Crystal  Symmetry  Functional  Harmonic mean of the directional hole effective masses [m_0]
CdZnS2  P-4m2  DFT (PBE)  0.327